{"compound": "Zn3Cd2S4Se", "space_group": "I-4m2", "system": "(100) surface, 3.9 Å film", "method": "N12", "remark": "doubtful: it includes the strain energy of another functional's geometry", "γ_surf [J/m^2]": 0.3}
{"compound": "Ga11Al2Ag13O26", "space_group": "P-1", "system": "close pair", "method": "PBEsol", "energy of the pair relative to the two isolated defects [eV]": -0.015}
{"compound": "In3GaAl3N7", "space_group": "R3m", "system": "neutral In vacancy (site 3 of 3), 42-atom cell, from the pure elements", "method": "r2SCAN", "ΔEf [eV]": 5.8}
{"compound": "Ga2In5Sb7", "space_group": "F222", "method": "r2SCAN+SOC", "remark": "doubtful: it includes the strain energy of another functional's geometry", "formation energy per atom [eV atom⁻¹]": 0.0}